Calculated properties

a free-standing (001) film of 6 cation layers cut from polar orthorhombic (Pca21) Hf0.5Zr0.5O2, polar axis c, Hf and Zr in alternate planes, 1×2 cell, with 2 × (OH⁻ added on the positive face and H⁺ added on the negative face), doped with 1 Ba for Hf and 1 O vacancy per 53 Å² cell, dopants in the outermost cation layer at the polarization's negative face by one-shot HSE06 on r²SCAN+rVV10 orbitals and geometries (remark: not checked against measurements) => solution energy (taking up rock-salt BaO and giving off monoclinic HfO2) -2.135 eV per Ba